Simulation summary

1. Mo2RhS2Se4 in #156: HSE06 calculated band gap 0.0 eV